Formula & Symmetry & Case & Theory & Result \\
\hline
Yb$_4$As$_3$ & I$\bar{4}$3d, No. 220 & Vac$_{\mathrm{Yb}}^{×}$ center, supercell size: 28 atoms & r2SCAN meta-GGA & DOS within ~0.4 eV of E$_F$ 0.658 states/eV per atom \\
MoMnFeGa & F-43m & - & HSE06 hybrid DFT & DOS within ~0.4 eV of E$_F$ 0.135 states/eV per atom \\
RuWO5 & Pmma & neutral F interstitial, 28-atom cell & r2SCAN meta-GGA & DOS within ~0.4 eV of E$_F$ 0.186 states/eV per atom \\
In$_6$BiSb$_2$Se$_3$ & C2/m, No. 12 & - & HSE06 hybrid DFT & DOS within ~0.4 eV of E$_F$ 0.278 states/eV per atom; highest zone-center phonon frequency of the computed cell 163.8 cm^-1 \\
Ta2WGe6 & C222 & Bi substituting for Ge (next to 5 Ge, 2 Ta and 3 W), 1 in 24 & HSEsol & DOS within ~0.4 eV of E$_F$ 0.267 states/eV per atom \\
HfZr2Ti5N8 & R3m & - & HSE06 hybrid DFT & DOS within ~0.4 eV of E$_F$ 0.317 states/eV per atom \\
Zr5TiN6 & P-3m1 & neutral N vacancy (site 1 of 3), 36-atom cell & DFT-LDA & DOS within ~0.4 eV of E$_F$ 0.361 states/eV per atom \\
Pd$_{14}$ZnAs & Amm2, No. 38 & Vac$_{\mathrm{Pd}}^{×}$ center (site 6 of 7), supercell size: 32 atoms & r2SCAN meta-GGA & DOS within ~0.4 eV of E$_F$ 1.062 states/eV per atom \\